Calculated properties

BaReF6 (No. 166) was studied in r2SCAN (remark: doubtful), where its electron effective mass equals 4.17 mₑ.

Within r2SCAN, Ag2CdSnTeS2Se (No. 8) (remark: doubtful: the gap is so narrow that the bands may be inverted) is found to have an electron effective mass of 0.07 mₑ.

Na3Sr3AsSb2 (No. 189) was studied in r2SCAN, where its electron effective mass equals 0.21 mₑ.

Within TM, Cs3TaO4 (I-42m) is found to have an electron effective mass of 0.50 mₑ.

AgAuAsPO4 (Pm) was studied in r²SCAN+D3(BJ) (remark: doubtful), where its electron effective mass equals 0.88 mₑ.

ZnVO3 (No. 63) was studied in BEEF-vdW, where its electron effective mass equals 1.60 mₑ.

ordered Mg0.25Cd0.5Zn0.25O (No. 12) was studied in r²SCAN+rVV10, where its electron effective mass equals 0.20 mₑ.

KCdFBr2 (P21/m) was studied in PBEsol, where its electron effective mass equals 0.39 mₑ.

Na2PdCl6 (R-3) was studied in PBEsol, where its electron effective mass equals 1.87 mₑ.

BaI4 (No. 2) was studied in HISS (remark: doubtful), where its electron effective mass equals 1.71 mₑ.

ordered Li2Si0.5Ge0.5S3 (No. 8) was studied in N12, where its electron effective mass equals 0.51 mₑ.

Within r²SCAN+D3(BJ), ordered In0.2Ga0.6Al0.2Sb (No. 8) is found to have an electron effective mass of 0.03 mₑ.

Hg2SiS4 (No. 121) was studied in r2SCAN, where its electron effective mass equals 0.21 mₑ.

ordered ZnSiP0.5Sb0.5As (No. 5) was studied in PBEsol+D3(BJ), where its electron effective mass equals 0.19 mₑ.

Within r2SCAN, BaSr2Lu4O9 (No. 155) is found to have an electron effective mass of 0.50 mₑ.

CuZnGaS3 (No. 8) was studied in r2SCAN, where its electron effective mass equals 0.18 mₑ.

Within PBEsol+D3, a sheet of La2GeI2 (No. 164) (thickness 1 layer) is found to have an electron effective mass of 0.20 mₑ.

Within rVV10, a sheet of NbSe2Cl2 (No. 2) (2-layer stack) is found to have an electron effective mass of 5.20 mₑ.

Within PBEsol, MgPb7Se7S (No. 8) is found to have an electron effective mass of 0.17 mₑ.

Within PBEsol, Ga2GeTe (No. 122) (remark: doubtful: the gap is so narrow that the bands may be inverted) is found to have an electron effective mass of 0.02 mₑ.

Within HSE06, BeTlSbCl6 (No. 143) is found to have an electron effective mass of 1.33 mₑ.

Within r²SCAN+D3(BJ), Y4N2STe2 (C2/m) is found to have an electron effective mass of 0.63 mₑ.

Ga3TeSeS (No. 8) was studied in PBEsol+D3(BJ), where its electron effective mass equals 0.16 mₑ.

Within PBEsol, Ba2ZnNAs (No. 11) (remark: doubtful) is found to have an electron effective mass of 0.63 mₑ.

Within GLLB-SC, Ca6SeS5 (No. 12) (remark: doubtful) is found to have an electron effective mass of 0.44 mₑ.

Na2AlGaP2H2 (Cm) was studied in r2SCAN, where its electron effective mass equals 0.41 mₑ.

A sheet of HfTeHI (R3m) (2 layers) was studied in rVV10, where its electron effective mass equals 1.23 mₑ.

NbNO (No. 12) was studied in PBEsol (remark: doubtful), where its electron effective mass equals 1.47 mₑ.

NaAg3ZrSe3S (No. 160) was studied in r²SCAN+rVV10, where its electron effective mass equals 0.30 mₑ.

Al2Sn2Si2O11 (No. 2) was studied in r²SCAN+D3(BJ), where its electron effective mass equals 0.51 mₑ.

Within r2SCAN, ordered Mg0.5Zn0.125Cd0.375Te (No. 5) is found to have an electron effective mass of 0.16 mₑ.

Within TASK, CuIrS2 (P21/m) is found to have an electron effective mass of 0.38 mₑ.